Calculated properties

* Si(001)-(2×1) surface terminated with hydrogen except at the reaction site, band of the bend of GeH bonded to Cl and two Si (the lower in wavenumber of 2 such; one mode per cell) at the reacting site before the step Cl* + H* → HCl(g) (with one atom from each of two neighbouring top atoms that aren't dimerised (GeH-Cl and GeH-H); each site atom also has an outer H), 2.4 nm² surface cell: PBEsol (remark: not checked against measurements) I_IR per cell (E ⊥ surface) 0.0 km/mol
* amorphous SiO2 with 4.1 OH per nm², band of the antisymmetric C-H stretch of CH2 bonded to two C (mixed with the antisymmetric C-H stretch of CH2 bonded to C and Si; one mode per cell) at the reacting site after the step O-H* + Si(nPr)(OMe)3 → O-Si(nPr)(OMe)2* + MeOH, 1.5 nm² cell: rev-vdW-DF2 (remark: not checked against measurements; one small patch, and a learned potential made the glass; the product may have lower forms) I_IR per cell (E ⊥ surface) 3.5 km/mol